First-principles data

Within TASK, an interstitial H defect in the near-interface region of a SiO2/4H-SiC(11-20) stack (depth of 1.8 Å in amorphous SiO2 from interface 1, 1 O neighbor(s) in charge state +1, 1 O neighbor(s) in charge state -1) (remark: one site in one model; its rebonding leaves an atom further out short of a bond; the defect moves or rebonds away from this site; the H stays a proton, with its electrons on the stack's own atoms; its depth differs with its charge; the same calculation in HSE06 missed its lab check) is found to have an Et − Ev (+1/-1), 4H-SiC of 1.38 eV.